DFT results

Task: estimate the PBE result for IrNi3GeSi3 (space group Pm).
Answer: formation enthalpy -0.49 eV per atom

Task: estimate the revTPSS result for MnFePtNi (space group P4mm).
Answer: formation enthalpy -0.14 eV per atom

Task: estimate the r2SCAN result for Pb2Pd3Ge (space group R-3m).
Answer: formation enthalpy -0.25 eV per atom

Task: estimate the revPBE result for Ta2WN3 (space group R32).
Answer: formation enthalpy -0.85 eV per atom